First-principles data

DFT-r2SCAN gives HfMoSb4 in Cm, #8 an absolute value of the nuclear quadrupole coupling constant of molybdenum of 4.27 MHz and a highest Mo NQR frequency of 1.21 MHz.
r²SCAN+U predicts that AcCr3(BO3)4 in R32, #155 has a m* of holes parallel to the (001) plane of 7.4 m0 and a mh* (∥ c) of 6.9 m0.
DFT-r2SCAN gives LiSrAlF6 (LiSAF) an elastic tensor component C11 of 106 GPa, an elastic tensor component C12 of 40.6 GPa, an elastic tensor component C13 of 48.9 GPa, an elastic tensor component C33 of 105 GPa, an elastic tensor component C44 of 45.8 GPa and an elastic tensor component C15 of 20.8 GPa.
DFT-r2SCAN gives PbWO3(SeO3) in P-1, #2 an effective mass of electrons at an angle of 12° to the crystallographic b axis of 0.83 m0 and an electron m* at 12° relative to the a axis of 1.1 m0.
r²SCAN+U predicts that CoPtO4 in P2_1/c, #14 has a ⟨V_Bader⟩(Co) of 7.1 Å3, a ⟨V_Bader⟩(Pt) of 11.5 Å3 and a ⟨V_Bader⟩(O) of 10.0 Å3.
DFT-r2SCAN gives CuNiS2 in I-42d a L* (CIELAB colour) of 83, a CIE a* of -2, a CIE 1976 b* coordinate of 38 and a chroma in the CIE L*a*b* colour space of 38.
r²SCAN+rVV10 gives In(NH3)(NH2)F2 in P2_1/c, #14 an electron band mass of 0.45 m0.
DFT-r2SCAN predicts that BaMgGa3 in Cmcm, #63 has a λ at the reflectance dip of 560 nm and a R at the reflectance dip of 48 %.
DFT-r2SCAN predicts that Sr3In3Al in C2/m, #12 has a number of electrons in occupied 5s states per In atom of 1.4, a normalized first moment of the occupied In 5s projected density of states about EF of -5.29 eV, a number of electrons in occupied 5p states per In atom of 2.7, a normalized first moment of the occupied In 5p projected density of states about EF of -1.54 eV, a number of electrons in occupied 3p states per Al atom of 2.5 and a normalized first moment of the occupied Al 3p projected density of states about EF of -2.34 eV.
DFT-r2SCAN gives ZnMnCr4Se8 in F-43m, #216 a magnetic ordering (Curie) temperature of 157 K, a magnetic ordering temperature in the mean-field approximation of 259 K, an asymptotic Curie temperature of 230 K, a magnon band width of 69 meV, a spin wave stiffness parameter Dsw of 49 meV Å² and an exchange stiffness constant Aex of 1.1 pJ/m.
r²SCAN + spin-orbit coupling gives YAgF4 in Cmmm, #65 a spin splitting of the valence band of 0.00 meV, a spin-splitting parameter α of the valence band of 0.00 eV Å, an energy separation of the spin-split conduction bands of 0.00 meV and a SOC-induced spin-splitting parameter α (conduction band) of 0.00 eV Å.
DFT-r2SCAN gives Na2ZnAlF7 in Imma an absolute value of the nuclear quadrupole coupling constant of aluminum of 2.04 MHz and a highest Al NQR frequency of 0.604 MHz.
DFT-r2SCAN predicts that Cr2RhC in R3m, #160 has a Cr-3d N(EF) per eV per Cr atom of 1.11, a Rh-4d N(EF) per eV per Rh atom of 0.77 and a C-2p N(EF) per eV per C atom of 0.14.
DFT-r2SCAN predicts that Zr3Mn3Ge2Si in P-62m, #189 has a ⟨V_Bader⟩(Zr) of 14.9 Å3, a ⟨V_Bader⟩(Mn) of 14.2 Å3, a ⟨V_Bader⟩(Ge) of 22.3 Å3 and a ⟨V_Bader⟩(Si) of 19.0 Å3.
DFT-r2SCAN predicts that Ag2MgSiS4 in I-4, #82 has a bulk/shear modulus ratio of 3.73, a vl of 4.74 km s⁻¹, a transverse elastic wave velocity vt of 2.11 km s⁻¹, a mean sound velocity vm of 2.38 km s⁻¹, a θD of 254 K and a minimum lattice thermal conductivity of 0.64 W/m·K.
r²SCAN + spin-orbit coupling gives MgSbO2Br in P2_1/m, #11 a r2SCAN Eg w/ SOC of 3.15 eV.